DFT results

| compound | system | method | remark | result |
|---|---|---|---|---|
| phosphorus vacancy near the heterointerface of pseudomorphic In0.5Ga0.5P grown on GaAs(001) | d_int = 6.3 Å in In0.5Ga0.5P (interface #1), 1NN shell: 2 Ga, 2 In | r2SCAN meta-GGA | one site in one model; one charge is only metastable; includes a wider rearrangement of the stack; the same calculation in HSE06 missed its lab check | Fermi level position above the GaAs VBM where the stable charge state changes between -1 and -3 1.05 eV; Fermi level position above the GaAs VBM where the stable charge state changes between -2 and -3 1.07 eV |
| V_Ga near the interface of Al2O3 on Ga-terminated GaAs(001) | 9.0 Å into the GaAs from interface 2, the lower cation-terminated (001) face of GaAs against Al2O3, at a site bonded to 4 As | r2SCAN meta-GGA | one site in one model; the same calculation in HSE06 missed its lab check | Fermi level position above the GaAs VBM where the stable charge state changes between -2 and -3 0.57 eV |